GGA-PBEsol gives randomly placed Al atoms on Zr sites in zirconium trialuminide (Pm-3m) (defect-to-lattice-site ratio 5.8:100, corresponding to 23% of the zirconium positions) a typical nearest-neighbour Zr–Zr separation of 4.01 Å, a typical nearest-neighbor distance from Zr to Al of 2.84 Å and a typical nearest-neighbour Al–Al separation of 2.81 Å. GGA-PBEsol predicts that randomly placed Si vacancies in zirconium disilicide (Cmcm) (defect-to-lattice-site ratio 11.8:100, corresponding to 18% of the silicon positions) has a typical nearest-neighbour Zr–Zr separation of 3.45 Å, a typical nearest-neighbor distance from Zr to Si of 2.67 Å and a typical nearest-neighbour Si–Si separation of 2.46 Å.